Computed values

Formula & Symmetry & System & Functional & Result \\
\hline
Co$_{2}$Ni$_{2}$MgO$_{5}$ & R$\bar{3}$m & - & r²SCAN+U fit to orders & spin-wave bandwidth (total-energy mapping method) 121 meV; paramagnetic Curie temperature θ$_{p}$ by total-energy mapping of magnetic orders -131 K; magnon speed from a fit to the energies of magnetic configurations 15.2 km s⁻¹ \\
VTaHfB$_{6}$ & P6$_{3}$/mmc & - & r²SCAN & mean atomic volume 9.0 Å³ per atom \\
layered LiFeO2 & R-3m & double counting: following, kelvin: 600 & PBEsol+DMFT at 600 K, paramagnetic & computed paramagnetic-phase band gap from dynamical mean-field theory 4.3 eV; largest PM-state long-lived site magnetic moment along one axis calculated with DMFT 4.7 μB; maximum instantaneous local moment along a single axis (DMFT) 4.74 μB \\
Hg2O & C2221 & - & r²SCAN+rVV10 & formation energy per atom -0.26 eV/atom \\